Zr₈Ge₂C₃N₃ (space group P3̄m1), neutral Ge vacancy, supercell of 48 atoms | r2SCAN | density of states within about 0.4 eV of the Fermi level: 0.314 states/eV per atom
Sc₂Pt₉Zn (space group P4/mmm) | r2SCAN | density of states within about 0.4 eV of the Fermi level: 0.650 states/eV per atom
Sn4Zn4Te3Se5 (space group Cmm2) | LDA (remark: doubtful) | density of states within about 0.4 eV of the Fermi level: 0.112 states/eV per atom
CaIr₂SiGe (space group I4mm), neutral Si on the Ge site, supercell of 25 atoms | vdW-DF-cx | density of states within about 0.4 eV of the Fermi level: 0.297 states/eV per atom
TaNb₂MoGe₈ (space group Pm), neutral Ge vacancy (site 6 of 8), supercell of 24 atoms | r2SCAN | density of states within about 0.4 eV of the Fermi level: 0.497 states/eV per atom
HfAuIn (space group P6̄m2), Ge incorporated on the In sublattice, 1/12 substitution | WC (remark: doubtful) | density of states within about 0.4 eV of the Fermi level: 0.469 states/eV per atom
Zr₂TiNi₉ (space group P4/mmm) | TM (remark: doubtful: the average over energy may be far from the value at the Fermi level itself, and can even change the other way) | density of states within about 0.4 eV of the Fermi level: 0.840 states/eV per atom
IrAl₃ (space group P6₃/mmc) | PBEsol | density of states within about 0.4 eV of the Fermi level: 0.227 states/eV per atom
Ti₂Ir₂In (space group P4/mbm), neutral Ti vacancy, supercell of 30 atoms | HSEsol | density of states within about 0.4 eV of the Fermi level: 0.524 states/eV per atom
CoIn₆ (space group P4/mmm), Ge incorporated on the In sublattice (site 2 of 3), 1/24 substitution | LDA | density of states within about 0.4 eV of the Fermi level: 0.628 states/eV per atom
Hf6ZrCN6 (space group R3m), neutral C-on-N antisite (site 2 of 6), 56-atom cell | r2SCAN+SOC | density of states within about 0.4 eV of the Fermi level: 0.267 states/eV per atom
Sn₂Si₆C₇Ge (space group R3m) | LDA | density of states within about 0.4 eV of the Fermi level: 0.101 states/eV per atom